First-principles data

HfNbC (Cm, no. 8)
functional: PET-OMat-S (machine-learned potential)
remark: doubtful: the cell and its end members may not have kept one structure
Nb₂C–Hf₂C mixing energy (P3̄m1 endmembers as reference): 14.4 meV atom⁻¹